Simulation summary

Sb2AsS2 in C2/m, No. 12 / rev-vdW-DF2 / heat of formation -0.26 eV per atom
Y6Ga3O2 (yttrium gallium oxide) in I4/mmm, No. 139 / HSE06 / heat of formation -1.50 eV per atom